At the a fit to the RPA's screening (on r2SCAN's bands) level, In3AlSb2As2 (space group C2) shows a reciprocal screening length of 1.13 Å⁻¹.
At the DFT (r2SCAN) level, MgSe (space group Cmc2$_1$) shows a heat of formation of -1.40 eV per atom. In the lab, MgSe (phase not stated) shows a formation enthalpy of -65.2 kcal/mol, or -1.41 eV/atom (298 K).